Simulation summary

According to PBEsol, BiIn2CuSe2 (space group No. 119) has an enthalpy of formation of -0.18 eV per atom. According to r2SCAN+D4, Rb2Ra2SO2 (space group C2/m) has an alloy formation enthalpy from the C2/m parent compounds Rb2Ra2O3 and Rb2Ra2S3 of -7.624 meV per atom. At the AM05 level, La6P4SeS (space group No. 12) shows a near-Fermi-level density of states (DOS, window half-width ≈ 0.4 eV) of 0.309 states/eV per atom. According to HSE06, ScLa3O (space group No. 221) has a near-Fermi-level density of states (DOS, window half-width ≈ 0.2 eV) of 0.664 states/eV per atom.